DFT results

amorphous SiO2 surface with 4.1 OH groups per nm², band of the rock of CH3 bonded to O (4 modes per cell) at the reacting site after the step O-H* + Si(nPr)(OMe)3 → O-Si(nPr)(OMe)2* + MeOH, cell covering 1.5 square nanometres | rev-vdW-DF2 (remark: such values missed their lab check in r2SCAN+rVV10; one small patch, and a learned potential made the glass; the product may have lower forms) | intensity-weighted mean harmonic frequency 1160 cm-1
the gas-phase reaction Se(SH)2 → Se(SH) + SH | a collision-limit estimate on CCSD(T)//PBE0-D3(BJ) (remark: not checked against measurements) | upper bound on log10(k∞/s⁻¹) at 200 °C -5.5 | upper bound on log10(k∞/s⁻¹) at 300 °C -1.5 | upper bound on log10(k∞/s⁻¹) at 400 °C 1.3
OH⁻ attack on Zn(OH)(H2O)2–OSn(OH)3 with Zn–O bond rupture in water (molecular model of indium, gallium, zinc or tin oxides such as IGZO or ITO), microsolvated by 3 additional H2O, c(etchant) = 1 mol/L, bond hydrolysis | ωB97M-V/C-PCM//B3LYP-D4 (remark: this method missed its lab check; the metal has fewer neighbors than in many solids, so may react far more easily than its film; the metal may hold too few waters; ωB97M-V's barriers on metals are below measured ones; forms with a further bridge, which can be much lower, were left out) | activation free energy at 25 °C (largest rise from the reactants or any earlier minimum) 56.9 kJ mol⁻¹ | per-bond log10 TST rate (rate in s⁻¹) for 1 M etchant at T = 25 °C 2.8
amorphous phase of In-Ga-Zn-O with 4:1:1 cation stoichiometry, In atom (bonded to 5 O; 3.57 Å from the defect) at an O vacancy holding one H (charge -1; as H on metal; the missing O was bonded to 2 In and 1 Ga; nearest metals In at 1.7 Å, In at 1.8 Å, In at 2.1 Å, In at 3.0 Å and In at 3.6 Å) | HSE06 on r2SCAN geometries (remark: such values missed their lab check, which had only other elements; a learned potential made the glass; it may ionize in a larger cell; metals trap two of the electrons, and in HSE06 such forms are almost never as stable as charge +1) | ¹¹⁵In quadrupole coupling C_Q (eQV_zz/h) 218 MHz
monoclinic (P21/c) Hf0.5Zr0.5O2 with Ga on 12.5% of the cation sites and Ta on 12.5% of the cation sites, stress-free, one quasi-random Hf12Zr12Ga4Ta4O64 cell | HSE06 on r2SCAN+rVV10 geometries (remark: not checked against measurements) | ΔE_HOMO relative to the polar Pca2_1 phase, aligned at the anions 0.00 eV | E_CBM − E_CBM(polar Pca21 phase), aligned at the anions -0.27 eV
InGaZnO4 (amorphous, quench rate = 270 K/ps), O atom (of a hydroxyl; neighbours In at 2.15 Å (which has 5 O), In at 2.18 Å (6 O), In at 2.43 Å (7 O); H at 0.978 Å; 0.98 Å from the defect) at interstitial H (charge +1; as a hydroxyl; nearest metals In at 2.6 Å, In at 2.7 Å, In at 2.8 Å, Ga at 2.8 Å and Zn at 2.9 Å), 1 eV broadening, energies calibrated against the measured ZnO peak | r2SCAN with a full core hole (remark: such values missed their lab check; a learned potential made the glass; includes a lasting rearrangement of the glass) | photon energy at which the O K-edge absorption cross section first reaches 0.25 Mb 533.43 eV | O K-edge XAS centroid (528–548 eV) 539.24 eV | E_peak (O K-edge XAS, peak 1 of 2) 536.6 eV | position of the 2nd of 2 oxygen K-edge absorption peaks 541.1 eV
Ta [Im-3m], in biaxial tension in (100), equal strains in the plane, free along its normal | r²SCAN | average biaxial true stress at 0.8% equibiaxial strain 1.80 GPa | average biaxial true stress at 2% equibiaxial strain 4.35 GPa | average biaxial true stress at 3% equibiaxial strain 5.97 GPa | average biaxial true stress at 3.5% equibiaxial strain 6.43 GPa | average biaxial true stress at 3.8% equibiaxial strain 6.39 GPa | average biaxial true stress at 4% equibiaxial strain 6.11 GPa
wurtzite AlN with Mg on 25% of the cation sites and Si on 25% of the cation sites, stress-free, one quasi-random Al24Mg12Si12N48 cell | GGA-PBEsol | clamped static relative permittivity perpendicular to the c axis 8.81 | clamped static relative permittivity along the c axis 10.13
clean W(110), C atom (in C2H6Si; bonded to 3 H and Si, and to W of the surface) of the adsorbed product of the step SiMe3* → SiMe2* + Me* (earlier: SiMe3(NMe2) dissociates at its bond to NMe2), 0.88 nm⁻² coverage | PBEsol ΔSCF on r2SCAN+rVV10 geometries (remark: not checked against measurements; the product may have lower forms) | C 1s binding energy plus the adsorbate-free surface's work function, minus the 1s binding energy of C bonded to 3 H and one Si in gas-phase Me3SiNMe2 -0.81 eV
gaseous mmp, name: 1-methoxy-2-methyl-2-propoxyl radical | ωB97M-V without VV10//ωB97X-D3(BJ) | μ 1.30 D
splitting of CCHC(CC)CHCHCC* into CCHCCHCHCC* and C2* on the (0001) face of ruthenium with preadsorbed oxygen at 7.9 × 10¹⁴ cm⁻², 1.02 nm² of surface per periodic cell | harmonic transition-state theory on RPBE//rev-vdW-DF2 (remark: the layer rearranges into a higher form than its reference, and a lower one may exist) | log10(k_f/s⁻¹) at 200 °C -1.8 | log10(k_f/s⁻¹) at 300 °C 0.8 | log10(k_f/s⁻¹) at 400 °C 2.6 | log10 of the reverse rate constant in s⁻¹ at 300 °C, per site at unit coverages 7.5
AlZr3 [No. 221], stoichiometric composition | PBEsol + transition-state theory with r2SCAN vibrations (remark: the same calculation in r2SCAN missed its lab check on diffusion in compounds; leaves out a mechanism that could be faster; a lower path may exist) | E_a of the net-transport (non-tracer) diffusivity of Zr at 300 °C 3.19 eV | lg D of Zr at 100 °C, mass-transport diffusivity rather than tracer diffusivity, D in cm² s⁻¹ -43.6 | lg D of Zr at 300 °C, mass-transport diffusivity rather than tracer diffusivity, D in cm² s⁻¹ -28.6 | lg D of Zr at 400 °C, mass-transport diffusivity rather than tracer diffusivity, D in cm² s⁻¹ -24.4
surface obtained from clean α-Al2O3(0001) by exchanging 10.2 O/nm² for 2 F apiece, reaction O(surface) + 2 HF(g) → 2 F(surface) + H2O(g), simulation cell with a 1.37 nm² cross-section parallel to the surface | rev-vdW-DF2//r2SCAN+rVV10 (remark: not checked against measurements; a rebuilt layer, which a real surface needn't reach) | ΔE_r averaged over coverage from 0 to this value -1.91 eV | mean energy of reaction for raising the coverage from 7.3 per nm² to this value -1.32 eV
dissociative attachment process e + AlHF2 → F⁻ + AlHF in the gas phase | PBE0-D3(BJ)//ωB97X-D3(BJ) (remark: not checked against measurements) | thermochemical threshold at 0 K 3.28 eV
amorphous SiO2 network averaging 1/6 OH group per Si atom (model stoichiometry Si36O75H6), reaction Si-O + HF → Si-F + H-O of one molecule with one Si-O bond, one bond chosen as representative, 1.62 Å long, coordination 4 O at the attacked Si and 2 Si at the leaving O, angle at that O 142° | r2SCAN on r2SCAN+rVV10 geometries (remark: barely checked against measurements; the glass is a bond-switching model; probably about 0.2 eV too low, to judge by coupled cluster on molecules) | reaction barrier measured from the free molecule and the empty glass 0.93 eV | activation energy relative to the molecule's lowest-energy state next to the bond 1.41 eV
monoclinic O2Zr, rhodium incorporated on the zirconium sublattice, spin state with total moment 1 μB for defect charge -4 and 0 μB for defect charge -5, metastable form of the defect at charge -4 | DD-r2SCAN (remark: one charge is never the lowest (negative U); it has rearranged away from the named sites; a lower electronic state was found; one vibration describes it poorly; such barriers missed their lab check, and real ones can be far lower) | ΔE_b for electron capture, q = -4 (classical, from potential energy curves along the configuration coordinate) 0.10 eV | Marcus electron-capture barrier, q = -4 0.03 eV
aluminum- and scandium-doped Pca2_1 Hf0.5Zr0.5O2 with the two dopants on 6.25% and 6.25% of the cation sites respectively and 3.12% of the O sites vacant for charge compensation, zero stress, single Hf14Zr14Al2Sc2O62 SQS, single domain, axis 1 ∥ long axis, axis 3 ∥ P (fluorite reference) | LDA (remark: not checked against measurements; a more distorted form of the stress-free polar phase is lower; uncertain, as one strain is very soft) | 33 component of the piezoelectric strain tensor d -4.2 pm/V | 31 component of the piezoelectric strain tensor d 0.3 pm/V | 32 component of the piezoelectric strain tensor d -3.3 pm/V | 15 component of the piezoelectric strain tensor d -1.0 pm/V | 24 component of the piezoelectric strain tensor d 15.1 pm/V
intermediate minimum on the potential energy surface for the gas-phase ligand exchange WOCl4 + AlH(CH3)2 → WH(O)Cl3 + Al(CH3)2Cl, total spin 0, having both the existing and the new bonds | ωB97X-V | distance between the Al and Cl atoms that become bonded in the reaction 2.25 Å | Mayer bond order for the aluminum–chlorine bond established in the course of the reaction 0.72
a-In-Ga-O (In:Ga = 1:1) containing an O_i defect, at a site where it rests at charge 0 as a peroxide ion, with O bonded to In at 2.19 Å, In at 2.24 Å, Ga at 2.33 Å, and O bonded to Ga at 1.87 Å, In at 2.36 Å, Fermi level at the conduction band minimum, against ½O2 | DD-PBE0 (remark: a learned potential made the glass; not checked against measurements, and a related check on crystals missed; one site in one model) | formation energy in charge state 0 1.22 eV | formation energy in charge state -2 -1.21 eV
the gas-phase dissociation NH2I⁻ (in loosely held pieces) → NHI + H⁻ | ωB97M-V//ωB97X-D3(BJ) (remark: not checked against measurements) | dissociation energy at 0 K 4.81 eV
unsupported 8-cation-layer (110) slab cleaved from ferroelectric o-HfO2 (Pca21), c as the polar axis, uptake of 4 H2O per surface in a 36 Å² cell | r2SCAN+rVV10 (remark: not checked against measurements) | distance between cation planes 1 and 2, counting inward from the surface (average of top and bottom faces) 1.592 Å | distance between cation planes 2 and 3, counting inward from the surface (average of top and bottom faces) 2.025 Å | distance between cation planes 3 and 4, counting inward from the surface (average of top and bottom faces) 1.592 Å | distance between cation planes 4 and 5, counting inward from the surface (average of top and bottom faces) 2.033 Å
C [No. 227], beryllium substitutional, [defect] = 1×10²⁰ cm⁻³, q = -2, ignoring scattering from mobile carriers | PBEsol (partly with r2SCAN force constants) + T-matrix and Boltzmann transport (remark: the same calculation in r2SCAN missed its lab check on dopants that give free carriers; from a small supercell, whose images affect the defect strongly) | reduction in lattice thermal conductivity at 300 K 43 % | additional thermal resistivity at 300 K 0.32 m K/kW
aqueous [Co(C3H4N2)(H2O)5]³⁺, octahedral, quintet, ligand bound by 1 ring N, protonated at ring N; ligand, in any protonation state: imidazole | B3LYP-D4/C-PCM with no outer waters (remark: a ligand is largely a radical, so the oxidation state is only formal; a species may have a lower form) | largest harmonic vibrational wave number ν̃ 3826 cm-1
amorphous In-Ga-Zn oxide (In:Ga:Zn = 1:2:1), O atom (bonded to 4 Zn at 1.85 to 2.00 Å), defect-free, quenched sample 4 | LAK on r2SCAN geometries (remark: such values missed their lab check; a learned potential made the glass) | C_Q(¹⁷O) -1.91 MHz